At the r2SCAN+rVV10 level, the (131) facet of Mg3N6Te2 (C2/m, no. 12) shows a surface formation energy of 1.23 J m-2.